DFT results

Within PBE0+D3(BJ)-ATM, ordered Sn0.2Si0.8C [R3m] (pressurized to 9 GPa) is found to have a calculated lowest direct band-gap energy E_dir of 4.273 eV.